Calculated properties

| Compound | Symmetry | System | Theory | Q_Bader(P), q = +1 [e] | Q_Bader(P), q = -1 [e] |
|---|---|---|---|---|---|
| Al₄AsSb₃ | P-43m | P in an interstitial position, atomically ordered alloy | r²SCAN+rVV10 | -1.24 | -1.62 |